First-principles data

| Crystal | Space group | System | Theory | Remark | Result |
|---|---|---|---|---|---|
| monoclinic ZrO2 | P21/c | interstitial N, net spin 1 μB at charge 0 and 0 μB at charge -1, in a metastable form at charge 0 | HSE06 | one charge is never the lowest (negative U); such values missed their lab check | emission width at 0 K (electron capture at charge 0) 0.55 eV |
| monoclinic HfO2 | P21/c | Ti on Hf's site next to a vacancy of O, on the O site with 4 Hf neighbours at a mean 2.20 Å, net spin 1 μB at charge -1 and 2 μB at charge -2 | r2SCAN | the host also self-traps holes; such values missed their lab check | emission width at 0 K (hole capture at charge -2) 0.48 eV |
| AlN | - | V_N–Hf_Al complex, total magnetic moment 1 μB for q = -1 and 0 μB for q = -2 | r2SCAN | such values missed their lab check | emission width at 0 K (hole capture at charge -2) 0.50 eV |
| sapphire (Al2O3) | - | V_O–V_O complex, total magnetic moment 1 μB for q = +3 and 0 μB for q = +2 | HISS | one charge is never the lowest (negative U); a lower electronic state was found; the pair isn't bound at some charges; such values missed their lab check | emission width at 0 K (electron capture at charge +3) 0.71 eV; emission width at 0 K (hole capture at charge +2) 0.74 eV |
| Si | - | point defect Si_i, total magnetic moment 0 μB for q = 0 and 1 μB for q = -1 | r2SCAN | one charge would lose its carrier to a band; such values missed their lab check | emission width at 0 K (hole capture at charge -1) 0.08 eV |
| 4H-SiC | - | vanadium at the silicon position complexed with gallium at the silicon position, Si(h) and Si(k) sites, total magnetization 0 μ_B (q = 0) and 1 μ_B (q = -1) | HISS | such values missed their lab check | emission width at 0 K (electron capture at charge 0) 0.45 eV; emission width at 0 K (hole capture at charge -1) 0.43 eV |
| GaN | - | V_Ga–Ca_Ga complex, total magnetic moment 1 μB for q = +1 and 0 μB for q = 0 | r2SCAN | the same atoms are lower as another defect; such values missed their lab check | emission width at 0 K (electron capture at charge +1) 0.38 eV |